DFT results

Sc(cyclo[CCHCHCHCH]) adsorbed on Al/Sc-terminated Al3Sc(111) precovered with 10.3 N per nm² (1.16 nm² cell) was studied in rev-vdW-DF2 (remark: the surface itself rearranges; the layer rearranges into a higher form than its reference, and a lower one may exist; may include a further rebuilding of the surface), where its d_min(Sc_ads-Sc_surf) equals 3.03 Å, its nearest surface Al distance from adsorbate Sc equals 3.32 Å, its nearest surface Al distance from adsorbate C equals 1.98 Å, its max. Sc-C bond length (adsorbate) equals 2.51 Å and its maximum C-C bond length within the adsorbate equals 1.44 Å.